Task: estimate the DFT-PBEsol result for Hf3Cu4Si4 [Immm] (r2SCAN structure, axes a < b < c).
Answer: ballistic conductance per area (across the (001) plane) 0.405 ×10¹⁵ S/m², ballistic conductance per area (across the (100) plane) 0.372 ×10¹⁵ S/m², ballistic conductance per area (across the (010) plane) 0.515 ×10¹⁵ S/m², ballistic conductance per area (across the (110) plane) 0.413 ×10¹⁵ S/m², ballistic conductance per area (across the (101) plane) 0.370 ×10¹⁵ S/m² and ballistic conductance per area (across the (011) plane) 0.492 ×10¹⁵ S/m²

Q: What does transition-state theory on r²SCAN+rVV10 give for one Cl2 molecule in OSG network (SiCOH) of composition Si30C10O55H30 with a third as many CH3 groups as silicon atoms (single-cell bottleneck, center-to-nearest-atom distance 1.67 Å in the pristine glass, closest approach 2.56 Å between Cl and H) (remark: not checked against measurements; the glass is a bond-switching model; may hold only below about 10^4 Pa; the top is approximate, as no saddle converged; uncertain by an order of magnitude or more; a real film may be far more permeable)?
A: The log10 of the permeability in mol/(m s Pa) (that cell's, dilute gas, 25 °C) is -14.3.

Task: estimate the r²SCAN ΔSCF result for a Ga–Ga defect pair (Ga_Si–Ga_Si) in Si (charge 0, atom: Si with 3 Si at 2.34 to 2.37 Å and 1 Ga at 2.36 Å, 2.4 Å from the defect) (remark: such values missed their lab check; one k-point can split like atoms by about 0.3 eV; the frozen core may make Si's shifts 10 to 20% too large).
Answer: core-level Si 2p binding-energy shift (relative to the perfect crystal) -0.31 eV, initial-state part of the Si 2p shift (relative to the perfect crystal) -0.24 eV and final-state (screening) part of the Si 2p shift (relative to the perfect crystal) -0.07 eV

Q: What does PBEsol on r²SCAN+rVV10 geometries give for a freestanding (001)-oriented ZrO2 thin film 2 cation layers thick, cut from the ferroelectric orthorhombic Pca2_1 phase (c as polar axis, both surfaces F-substituted, each with 2 × (2 F for one O) per 27 Å², P+ and P− faces as cut) (remark: not checked against measurements)?
A: The energy of the crystal that it was cut from relative to the bulk monoclinic (P21/c) phase is 52.3 meV per cation.

Q: What does DFT-r2SCAN give for SiGe (space group F-43m) doped with 2.2×10²⁰ cm⁻³ Sn occupying 0.926% of the Si sublattice (non-SOC calculation, ordered alloy host at its undoped r2SCAN lattice constants, periodic neutral impurity array) (remark: the same calculation in HSE06 missed its lab check)?
A: The computed change in the band gap on doping (between the host-like band edges) is -0.008 eV.

Q: What does PBEsol ΔSCF on r²SCAN+rVV10 geometries give for a C atom (bonded to H and 2 C, and to Si of the surface) of intact adsorbed MgCp2 on Si-terminated bare CoSi2(111) surface (outermost trilayer Si-Co-Si) (surface coverage 0.91 nm⁻²) (remark: not checked against measurements; partly dissociated, with a bond stretched by over 18%)?
A: The core-level C 1s binding-energy shift (relative to C bonded to H, 2 C and Mg in gaseous MgCp2, after adding the adsorbate-free surface's work function) is -0.42 eV.

Task: estimate the scalar-relativistic r²SCAN result for the isolated neutral Sb–Xe diatomic system (best candidate found for the electronic ground state).
Answer: highest occupied orbital energy (0.8 Å apart) -3.59 eV, highest occupied orbital energy (0.9 Å apart) -2.58 eV, highest occupied orbital energy (1 Å apart) -2.73 eV, highest occupied orbital energy (1.1 Å apart) -3.01 eV, highest occupied orbital energy (1.2 Å apart) -3.20 eV and highest occupied orbital energy (1.3 Å apart) -3.32 eV

Task: estimate the r²SCAN+rVV10 result for samarium-doped HfO2, monoclinic P21/c polymorph, 18.8% cation-site substitution, 4.69% of O sites vacant as compensation (stress-free, Hf26Sm6O61 SQS supercell, one configuration).
Answer: monoclinic angle 98.3 degrees and volume per cation site 35.75 Å³